First-principles data

We ran DFT-LDA on HfFe2B2 (I4/mmm) and found that its DOS within ~0.4 eV of EF is 0.722 states/eV per atom and its largest single-site spin moment (m_max) is 1.065 Bohr magnetons.
We ran DFT (r2SCAN) on Y2Co8SiGe (Immm) and found that its DOS within ~0.4 eV of EF is 0.937 states/eV per atom, its spin polarization near the Fermi level is -52.83 % and its largest single-site spin moment (m_max) is 1.797 Bohr magnetons.